DFT results

antipolar orthorhombic (Pbca) HfO2 with Ti on 6.25% of the cation sites, clamped to the polar phase's (001) plane at -1% biaxial strain, in its own lowest orientation, one quasi-random Hf30Ti2O64 cell by DFT-r2SCAN (remark: not checked against measurements) -> calculated band gap (counting any defect levels) 3.42 eV